Simulation summary

zinc-blende SiGe (F-43m), vacancy of Ge, an ordered alloy, charge -3, spin 1/2, about C2v symmetry, nucleus: Ge with 4 Si at 2.40 to 2.43 Å, 6.51 Å from the atom with the most spin, mean of 2 alike; DD-PBE0 on HSE06 geometries (remark: a lower, rearranged state exists; the state is in doubt; the isotropic part lacks core polarization); isotropic component of the germanium-73 hyperfine tensor: -4.13 MHz; uniaxial part (A∥ − A_iso)/2 of the Ge-73 hyperfine tensor: -0.94 MHz